Calculated properties

1. K3BiBr6 [P21/c]: r2SCAN+rVV10 Bi–Br nearest-neighbor distance 2.86 angstrom, K–Br nearest-neighbor distance 3.18 angstrom
2. Cu2Ge3O8 [C2/m]: r2SCAN+U Ge–O nearest-neighbor distance 1.83 angstrom, Cu–O nearest-neighbor distance 2.00 angstrom
3. Ge3P4 [P-43m]: r2SCAN meta-GGA Ge–P nearest-neighbor distance 2.36 angstrom
4. C10H8N2O4 [C2/c]: r2SCAN+rVV10 C–H nearest-neighbor distance 1.08 angstrom, C–O nearest-neighbor distance 1.21 angstrom, O–N nearest-neighbor distance 1.23 angstrom, C–C nearest-neighbor distance 1.38 angstrom, C–N nearest-neighbor distance 1.41 angstrom
5. CaSe [P63/mmc]: r2SCAN+rVV10 Ca–Se nearest-neighbor distance 2.97 angstrom
6. Sn2OBrF [Cmme]: r2SCAN meta-GGA Sn–O nearest-neighbor distance 2.25 angstrom, Sn–F nearest-neighbor distance 2.49 angstrom, Sn–Br nearest-neighbor distance 3.18 angstrom
7. BaMnFeF7 [C2/c]: r2SCAN+U Fe–F nearest-neighbor distance 1.92 angstrom, Mn–F nearest-neighbor distance 2.08 angstrom, Ba–F nearest-neighbor distance 2.68 angstrom
8. Ti3PtN [R-3c]: r2SCAN meta-GGA Ti–N nearest-neighbor distance 2.06 angstrom, Ti–Pt nearest-neighbor distance 2.62 angstrom
9. Mg8Ag6Sn [R-3]: r2SCAN meta-GGA Mg–Ag nearest-neighbor distance 2.77 angstrom, Ag–Sn nearest-neighbor distance 2.86 angstrom
10. Sr8MgCu2 [C2/m]: r2SCAN meta-GGA Sr–Cu nearest-neighbor distance 3.28 angstrom, Sr–Mg nearest-neighbor distance 3.62 angstrom
11. SrMg30NiO32 [P4/mmm]: r2SCAN+U Mg–O nearest-neighbor distance 1.95 angstrom, Ni–O nearest-neighbor distance 1.96 angstrom, Sr–O nearest-neighbor distance 2.29 angstrom
12. BiPd2Te3 [P-3m1]: r2SCAN+rVV10 Pd–Te nearest-neighbor distance 2.67 angstrom, Bi–Pd nearest-neighbor distance 2.84 angstrom
13. Cu5V2O10 [P21/c]: r2SCAN+U V–O nearest-neighbor distance 1.65 angstrom, Cu–O nearest-neighbor distance 1.89 angstrom
14. HgNp(PO4)2 [C2/m]: r2SCAN+U P–O nearest-neighbor distance 1.53 angstrom, Hg–O nearest-neighbor distance 2.01 angstrom, Np–O nearest-neighbor distance 2.21 angstrom
15. Pb2TbUS6 [R3]: r2SCAN+rVV10 U–S nearest-neighbor distance 2.61 angstrom, Tb–S nearest-neighbor distance 2.70 angstrom, Pb–S nearest-neighbor distance 2.94 angstrom
16. C16H10N2O3 [P-1]: r2SCAN+rVV10 C–H nearest-neighbor distance 1.08 angstrom, C–O nearest-neighbor distance 1.21 angstrom, C–N nearest-neighbor distance 1.29 angstrom, N–N nearest-neighbor distance 1.36 angstrom, C–C nearest-neighbor distance 1.38 angstrom
17. Zn2FeTa2O8 [C2/c]: r2SCAN+U Ta–O nearest-neighbor distance 1.84 angstrom, Zn–O nearest-neighbor distance 1.95 angstrom, Fe–O nearest-neighbor distance 2.05 angstrom
18. TiNb2Zn [P4/mmm]: r2SCAN meta-GGA Nb–Nb nearest-neighbor distance 2.76 angstrom, Ti–Zn nearest-neighbor distance 2.76 angstrom
19. Y2GaBi [Cmcm]: r2SCAN+rVV10 Ga–Ga nearest-neighbor distance 2.70 angstrom, Y–Bi nearest-neighbor distance 3.05 angstrom
20. HfZr2TaN [P4/mmm]: r2SCAN meta-GGA Hf–N nearest-neighbor distance 2.20 angstrom, Zr–N nearest-neighbor distance 2.26 angstrom, Zr–Ta nearest-neighbor distance 3.15 angstrom
21. NiIrCu [Cmcm]: r2SCAN meta-GGA Ni–Cu nearest-neighbor distance 2.49 angstrom, Ni–Ir nearest-neighbor distance 2.57 angstrom
22. Sc3NSe [Cmcm]: r2SCAN meta-GGA Sc–N nearest-neighbor distance 2.21 angstrom, Sc–Se nearest-neighbor distance 2.75 angstrom
23. HfGa3 [I4/mmm]: r2SCAN meta-GGA Ga–Ga nearest-neighbor distance 2.78 angstrom, Hf–Ga nearest-neighbor distance 2.78 angstrom
24. Ba8Sr2In [P-1]: r2SCAN meta-GGA Ba–In nearest-neighbor distance 3.56 angstrom, Ba–Ba nearest-neighbor distance 3.92 angstrom, Ba–Sr nearest-neighbor distance 4.27 angstrom